Computed values

transition-state theory on optB88-vdW//r2SCAN+rVV10 run on β-Si₃N₄(0001) with 6.0 × 10¹⁴ cm⁻² OH and 6.0 × 10¹⁴ cm⁻² NH, reaction OH* + aniline → NHPh* + H2O, 1.50 nm² cell, gas at 10 Pa (remark: not checked against measurements; the slab has a lower form) finished: Arrhenius activation energy of desorption of the gaseous product (250 °C) = 0.41 eV, log10 of the rate constant of desorption of the gaseous product in s⁻¹ (250 °C) = 11.3
transition-state theory on ωB97M-V//r2SCAN+rVV10 run on methylated amorphous SiO2 (a model of SiOCH), with 2.8 Si-CH3 and 1.4 OH per nm², reaction O-H* + Ru(acac)2(CO)2 → O-Ru(acac)(CO)2* + Hacac (Ru(acac)2(CO)2 = bis(acetylacetonato)dicarbonylruthenium) at a full inhibitor layer of bis(dimethylamino)dimethylsilane (bound by SiMe2(NMe2)2 + H* → SiC4H12N* + C2H7N; 0.7 per nm²), 1.45 nm² cell, gas at 10 Pa (remark: not checked against measurements; one patch of a glass that a learned potential made; the slab may have a lower form; with estimated vibrations) finished: Arrhenius activation energy of desorption of the gaseous product (250 °C) = 1.27 eV, log10 of the rate constant of desorption of the gaseous product in s⁻¹ (250 °C) = 6.6
transition-state theory on HSE06-D3(BJ)//r2SCAN+rVV10 run on amorphous MoO3 with 4.1 OH per nm² (a model of molybdenum's native oxide), reaction O-H* + Hf(OiPr)4 → O-Hf(OiPr)3* + iPrOH (Hf(OiPr)4 = tetraisopropoxohafnium), 1.46 nm² cell, gas at 10 Pa (remark: not checked against measurements; an upper limit; one patch of a glass that a learned potential made; with estimated vibrations) finished: Arrhenius activation energy of desorption of the gaseous product (250 °C) = 0.83 eV, log10 of the rate constant of desorption of the gaseous product in s⁻¹ (250 °C) = 7.9
transition-state theory on r2SCAN+rVV10 run on TiN(111), with a full layer of O in the places of the next N, and H on one O in three, reaction O-H* + MoOCl4 → O-MoOCl3* + HCl, 0.93 nm² cell, gas at 10 Pa (remark: not checked against measurements; with estimated vibrations) finished: Arrhenius activation energy of desorption of the gaseous product (250 °C) = 0.43 eV, log10 of the prefactor of desorption of the gaseous product in s⁻¹ (250 °C) = 15.0, log10 of the rate constant of desorption of the gaseous product in s⁻¹ (250 °C) = 10.8
transition-state theory on rev-vdW-DF2//r2SCAN+rVV10 run on a-HfO₂ with an OH site density of 6.7 sites/nm², reaction O-H* + Ru(EtCp)2 → O-Ru(EtCp)* + EtCpH (Ru(EtCp)2 = bis(ethylcyclopentadienyl)ruthenium) at a full inhibitor layer of butanethiol (bound by BuSH + OH* → C4H9S* + H2O; 3.3 per nm²), less one molecule per cell,, 1.19 nm² cell, gas at 10 Pa (remark: not checked against measurements; one patch of a glass that a learned potential made; with estimated vibrations) finished: Arrhenius activation energy of desorption of the gaseous product (250 °C) = 1.54 eV, log10 of the rate constant of desorption of the gaseous product in s⁻¹ (250 °C) = 3.8
transition-state theory on rev-vdW-DF2//r2SCAN+rVV10 run on a-Al₂O₃ with an OH site density of 7.2 sites/nm², reaction O-H* + Ru(EtCp)(dmpd) → O-Ru(EtCp)* + Hdmpd (Ru(EtCp)(dmpd) = (2,4-dimethylpentadienyl)(ethylcyclopentadienyl)ruthenium), 1.11 nm² cell, gas at 10 Pa (remark: not checked against measurements; one patch of a glass that a learned potential made; the slab has a lower form) finished: Arrhenius activation energy of desorption of the gaseous product (250 °C) = 0.94 eV, log10 of the rate constant of desorption of the gaseous product in s⁻¹ (250 °C) = 11.2
transition-state theory on HSE06-D3(BJ)//r2SCAN+rVV10 run on a-TiO₂ with an OH site density of 4.1 sites/nm², reaction O-[C6H11]* + Ru(EtCp)2 → O-Ru(EtCp)* + [C6H11]EtCp (Ru(EtCp)2 = bis(ethylcyclopentadienyl)ruthenium) at a full inhibitor layer of 3-hexyne (bound by hexyne + H* → C6H11*; 2.7 per nm²), 1.46 nm² cell, gas at 10 Pa (remark: not checked against measurements; one patch of a glass that a learned potential made; the separated products may be too high; with estimated vibrations) finished: Arrhenius activation energy of desorption of the gaseous product (250 °C) = 0.92 eV, log10 of the rate constant of desorption of the gaseous product in s⁻¹ (250 °C) = 8.0
transition-state theory on rev-vdW-DF2//r2SCAN+rVV10 run on clean copper (111) surface, reaction [C6H5S]* + HfCp(NMe2)3 → NMe2* + [C6H5S]Hf(C5H5)(NMe2)2 (HfCp(NMe2)3 = (cyclopentadienyl)tris(dimethylamido)hafnium) at a full inhibitor layer of benzenethiol (bound by PhSH → C6H5S* + ½ H2; 5.4 per nm²), 1.48 nm² cell, gas at 10 Pa (remark: not checked against measurements; a surface atom is drawn up, over an unknown barrier; with estimated vibrations) finished: Arrhenius activation energy of desorption of the gaseous product (250 °C) = 1.55 eV, log10 of the rate constant of desorption of the gaseous product in s⁻¹ (250 °C) = 3.2
transition-state theory on r2SCAN+rVV10 run on AlN(0001) with 3/4 ML NH₂ and 1/4 ML NH₃ on the top-layer Al atoms, reaction N-H* + Ru(EtCp)(NC4H4) → N-Ru(EtCp)* + pyrrole (Ru(EtCp)(NC4H4) = (ethylcyclopentadienyl)(pyrrolyl)ruthenium), 1.00 nm² cell, gas at 10 Pa (remark: not checked against measurements; other bonds change too; the polar slab has an unscreened field) finished: Arrhenius activation energy of desorption of the gaseous product (250 °C) = 0.47 eV, log10 of the prefactor of desorption of the gaseous product in s⁻¹ (250 °C) = 15.8, log10 of the rate constant of desorption of the gaseous product in s⁻¹ (250 °C) = 11.2
transition-state theory on HSE06-D3(BJ)//r2SCAN+rVV10 run on Cu2O(100) with 5.6 bridging OH per nm² (a model of copper's native oxide), reaction O-H* + Ru(acac)2(CO)2 → O-Ru(acac)(CO)2* + Hacac (Ru(acac)2(CO)2 = bis(acetylacetonato)dicarbonylruthenium), 1.43 nm² cell, gas at 10 Pa (remark: not checked against measurements) finished: Arrhenius activation energy of desorption of the gaseous product (250 °C) = 1.24 eV, log10 of the rate constant of desorption of the gaseous product in s⁻¹ (250 °C) = 6.7
transition-state theory on ωB97M-V//r2SCAN+rVV10 run on amorphous Ta2O5 with 4.7 OH per nm², reaction O-H* + MoO2(acac)2 → O-MoO2(acac)* + Hacac (MoO2(acac)2 = bis(acetylacetonato)dioxomolybdenum), 1.27 nm² cell, gas at 10 Pa (remark: not checked against measurements; one patch of a glass that a learned potential made; the slab has a lower form) finished: Arrhenius activation energy of desorption of the gaseous product (250 °C) = 1.09 eV, log10 of the rate constant of desorption of the gaseous product in s⁻¹ (250 °C) = 8.1
transition-state theory on ωB97M-V//r2SCAN+rVV10 run on amorphous Si₂N₂O surface terminated with 1.7 NH₂, 3.4 OH and 3.4 NH groups per nm², reaction N-H* + BCl3 → N-BCl2* + HCl, 1.18 nm² cell, gas at 10 Pa (remark: not checked against measurements; its edge-sharing tetrahedra may be unusually reactive; one patch of a glass that a learned potential made; the adsorbed by-product has given its proton to another atom; the slab has a lower form; with estimated vibrations) finished: Arrhenius activation energy of desorption of the gaseous product (250 °C) = 0.43 eV, log10 of the rate constant of desorption of the gaseous product in s⁻¹ (250 °C) = 11.8
transition-state theory on r2SCAN+rVV10 run on W native oxide, modeled as a-WO₃ with 4.1 OH/nm², reaction O-H* + Hf(MeCp)2Me(OMe) → O-Hf(MeCp)2Me* + MeOH (Hf(MeCp)2Me(OMe) = methoxo(methyl)bis(methylcyclopentadienyl)hafnium), 1.46 nm² cell, gas at 10 Pa (remark: not checked against measurements; an upper limit; one patch of a glass that a learned potential made) finished: Arrhenius activation energy of desorption of the gaseous product (250 °C) = 0.49 eV, log10 of the prefactor of desorption of the gaseous product in s⁻¹ (250 °C) = 17.3, log10 of the rate constant of desorption of the gaseous product in s⁻¹ (250 °C) = 12.6
transition-state theory on r2SCAN+rVV10 run on clean ruthenium (0001) surface, reaction C2H5O* + H2 → EtOH + H* at a full inhibitor layer of ethanol (bound by EtOH → C2H5O* + ½ H2; 5.7 per nm²), 1.57 nm² cell, gas at 10 Pa (remark: this method missed its lab check on layers' densities and losses) finished: Arrhenius activation energy of desorption of the gaseous product (250 °C) = 0.74 eV, log10 of the prefactor of desorption of the gaseous product in s⁻¹ (250 °C) = 17.5, log10 of the rate constant of desorption of the gaseous product in s⁻¹ (250 °C) = 10.4
transition-state theory on r2SCAN+rVV10 run on clean tungsten (110) surface, reaction [C4H10O3P]H* + Hf(OtBu)4 → [C4H10O3P]Hf(OtBu)3* + tBuOH (Hf(OtBu)4 = tetrakis(tert-butoxo)hafnium) at a full inhibitor layer of butylphosphonic acid (bound by BuPO3H2 → PC4H10O3* + ½ H2; 5.4 per nm²), less one molecule per cell,, 1.48 nm² cell, gas at 10 Pa (remark: not checked against measurements; a product has no bond to the surface, and might desorb; the reference layer relaxed to a lower form; with estimated vibrations) finished: Arrhenius activation energy of desorption of the gaseous product (250 °C) = 0.87 eV, log10 of the prefactor of desorption of the gaseous product in s⁻¹ (250 °C) = 16.4, log10 of the rate constant of desorption of the gaseous product in s⁻¹ (250 °C) = 8.0